We ran MACE-MPA-0 (machine-learned potential) on Li2SiWO6 (R-3) (R-3 atomic arrangement with 0% mixed pairs) and found that its E − E(R3 ordering) is 152.6 meV per atom.